Compound & Space group & Method & Result \\
\hline
Pd6HfLi & P4/mmm, tetragonal & r²SCAN & main component Vzz of the EFG tensor at Li 0.03 ×10²¹ V/m²; main component Vzz of the EFG tensor at Hf -3.43 ×10²¹ V/m²; EFG asymmetry parameter η at the Hf site 0.00; magnitude of CQ(Hf) 280 MHz; max. NQR freq. (Hf) 60.0 MHz \\
AgRbH2 & I-42d, tetragonal & r²SCAN & main component Vzz of the EFG tensor at H 0.70 ×10²¹ V/m²; EFG asymmetry parameter η at the H site 0.17; magnitude of CQ(H) 0.048 MHz; max. NQR freq. (H) 0.038 MHz \\
Al4AuSr & Cmcm, orthorhombic & r²SCAN & main component Vzz of the EFG tensor at Sr 4.56 ×10²¹ V/m²; EFG asymmetry parameter η at the Sr site 0.10; magnitude of CQ(Sr) 33.6 MHz; max. NQR freq. (Sr) 5.60 MHz \\
AgPd4B & Immm, orthorhombic & r²SCAN & main component Vzz of the EFG tensor at Ag 1.65 ×10²¹ V/m²; EFG asymmetry parameter η at the Ag site 0.05; main component Vzz of the EFG tensor at B 0.50 ×10²¹ V/m²; EFG asymmetry parameter η at the B site 0.13; magnitude of CQ(B) 0.487 MHz; max. NQR freq. (B) 0.244 MHz \\
Ru2NiYC & P4/mmm, tetragonal & r²SCAN & main component Vzz of the EFG tensor at Ru 7.48 ×10²¹ V/m²; EFG asymmetry parameter η at the Ru site 0.42; magnitude of CQ(Ru) 83.2 MHz; max. NQR freq. (Ru) 24.2 MHz; main component Vzz of the EFG tensor at C 1.16 ×10²¹ V/m²; EFG asymmetry parameter η at the C site 0.00 \\
Pd3Nb12Ta & Pmmm, orthorhombic & r²SCAN & main component Vzz of the EFG tensor at Ta -2.97 ×10²¹ V/m²; EFG asymmetry parameter η at the Ta site 0.94; magnitude of CQ(Ta) 228 MHz; max. NQR freq. (Ta) 44.2 MHz \\
ZnPtIrCa2 & Imm2, orthorhombic & r²SCAN & main component Vzz of the EFG tensor at Ca -3.37 ×10²¹ V/m²; EFG asymmetry parameter η at the Ca site 0.73; magnitude of CQ(Ca) 3.32 MHz; max. NQR freq. (Ca) 0.672 MHz; main component Vzz of the EFG tensor at Zn 10.0 ×10²¹ V/m²; EFG asymmetry parameter η at the Zn site 0.59 \\
CrPO4F & C2/c, monoclinic & r2SCAN+U & main component Vzz of the EFG tensor at F 14.3 ×10²¹ V/m²; EFG asymmetry parameter η at the F site 0.38 \\
Ta5Fe4P4 & I4/m & r²SCAN & main component Vzz of the EFG tensor at Fe 0.62 ×10²¹ V/m²; EFG asymmetry parameter η at the Fe site 0.87; main component Vzz of the EFG tensor at P 1.79 ×10²¹ V/m²; EFG asymmetry parameter η at the P site 0.66 \\
Cs2TlBiBr6 & P21/c & r2SCAN+rVV10 & main component Vzz of the EFG tensor at Cs -2.35 ×10²¹ V/m²; EFG asymmetry parameter η at the Cs site 0.79; magnitude of CQ(Cs) 0.195 MHz; max. NQR freq. (Cs) 0.039 MHz; main component Vzz of the EFG tensor at Tl 3.50 ×10²¹ V/m²; EFG asymmetry parameter η at the Tl site 0.51 \\
CaSHI & P63mc, hexagonal & r2SCAN+rVV10 & main component Vzz of the EFG tensor at I -1.23 ×10²¹ V/m²; EFG asymmetry parameter η at the I site 0.00; magnitude of CQ(I) 20.4 MHz; max. NQR freq. (I) 6.13 MHz \\
Sn3Pt4Ca2 & Cmce, orthorhombic & r²SCAN & main component Vzz of the EFG tensor at Ca 2.42 ×10²¹ V/m²; EFG asymmetry parameter η at the Ca site 0.60; magnitude of CQ(Ca) 2.38 MHz; max. NQR freq. (Ca) 0.491 MHz \\
ZnCo2Mo & P4/mmm, tetragonal & r²SCAN & main component Vzz of the EFG tensor at Mo 2.58 ×10²¹ V/m²; EFG asymmetry parameter η at the Mo site 0.00; magnitude of CQ(Mo) 1.37 MHz; max. NQR freq. (Mo) 0.412 MHz; main component Vzz of the EFG tensor at Co 0.26 ×10²¹ V/m²; EFG asymmetry parameter η at the Co site 0.00 \\
Na2Ti2Sb2O & I4/mmm & r²SCAN & main component Vzz of the EFG tensor at Na 0.12 ×10²¹ V/m²; EFG asymmetry parameter η at the Na site 0.35; magnitude of CQ(Na) 0.300 MHz; max. NQR freq. (Na) 0.153 MHz; main component Vzz of the EFG tensor at Ti 4.88 ×10²¹ V/m²; EFG asymmetry parameter η at the Ti site 0.34 \\
IrSnAlO6 & P-31c, trigonal & r²SCAN & main component Vzz of the EFG tensor at Al 0.32 ×10²¹ V/m²; EFG asymmetry parameter η at the Al site 0.00; magnitude of CQ(Al) 1.13 MHz; max. NQR freq. (Al) 0.339 MHz; main component Vzz of the EFG tensor at Sn -2.52 ×10²¹ V/m²; EFG asymmetry parameter η at the Sn site 0.00 \\
KNaAgP & P21/m & r2SCAN+rVV10 & main component Vzz of the EFG tensor at K -1.21 ×10²¹ V/m²; EFG asymmetry parameter η at the K site 0.66; magnitude of CQ(K) 1.77 MHz; max. NQR freq. (K) 0.945 MHz; main component Vzz of the EFG tensor at Na -0.59 ×10²¹ V/m²; EFG asymmetry parameter η at the Na site 0.99 \\
TlAsClF3 & P-1, triclinic & r²SCAN & main component Vzz of the EFG tensor at Tl 4.72 ×10²¹ V/m²; EFG asymmetry parameter η at the Tl site 0.48; main component Vzz of the EFG tensor at As -26.0 ×10²¹ V/m²; EFG asymmetry parameter η at the As site 0.07; magnitude of CQ(As) 195 MHz; max. NQR freq. (As) 97.7 MHz \\
In2Pd2Ba & I4/mmm, tetragonal & r²SCAN & main component Vzz of the EFG tensor at Ba -7.47 ×10²¹ V/m²; EFG asymmetry parameter η at the Ba site 0.00; magnitude of CQ(Ba) 42.6 MHz; max. NQR freq. (Ba) 21.3 MHz; main component Vzz of the EFG tensor at Pd 7.19 ×10²¹ V/m²; EFG asymmetry parameter η at the Pd site 0.00 \\
Sc2KRbBr8 & R-3, rhombohedral & r2SCAN+rVV10 & main component Vzz of the EFG tensor at Rb -2.22 ×10²¹ V/m²; EFG asymmetry parameter η at the Rb site 0.00; magnitude of CQ(Rb) 7.18 MHz; max. NQR freq. (Rb) 3.59 MHz; main component Vzz of the EFG tensor at K 0.179 ×10²¹ V/m²; EFG asymmetry parameter η at the K site 0.00 \\
Rh4ScCa2Sb3 & P-4m2, tetragonal & r²SCAN & main component Vzz of the EFG tensor at Ca 0.98 ×10²¹ V/m²; EFG asymmetry parameter η at the Ca site 0.37; magnitude of CQ(Ca) 0.965 MHz; max. NQR freq. (Ca) 0.204 MHz; main component Vzz of the EFG tensor at Sc 2.32 ×10²¹ V/m²; EFG asymmetry parameter η at the Sc site 0.00 \\
Li2CaMg2Si2 & R-3m & r²SCAN & main component Vzz of the EFG tensor at Li 0.27 ×10²¹ V/m²; EFG asymmetry parameter η at the Li site 0.00; magnitude of CQ(Li) 0.258 MHz; max. NQR freq. (Li) 0.129 MHz; main component Vzz of the EFG tensor at Ca -1.00 ×10²¹ V/m²; EFG asymmetry parameter η at the Ca site 0.00 \\
CaFeVP4O14 & P1, triclinic & r2SCAN+U & main component Vzz of the EFG tensor at V -8.65 ×10²¹ V/m²; EFG asymmetry parameter η at the V site 0.23; magnitude of CQ(V) 10.9 MHz; max. NQR freq. (V) 2.32 MHz \\
Ca2MgPd2 & P4/mbm & r²SCAN & main component Vzz of the EFG tensor at Ca -2.05 ×10²¹ V/m²; EFG asymmetry parameter η at the Ca site 0.80; magnitude of CQ(Ca) 2.02 MHz; max. NQR freq. (Ca) 0.403 MHz; main component Vzz of the EFG tensor at Mg 1.71 ×10²¹ V/m²; EFG asymmetry parameter η at the Mg site 0.00 \\
CuLaAs & P63/mmc, hexagonal & r²SCAN & main component Vzz of the EFG tensor at La -0.67 ×10²¹ V/m²; EFG asymmetry parameter η at the La site 0.00; magnitude of CQ(La) 3.35 MHz; max. NQR freq. (La) 0.718 MHz; main component Vzz of the EFG tensor at Cu 3.39 ×10²¹ V/m²; EFG asymmetry parameter η at the Cu site 0.00 \\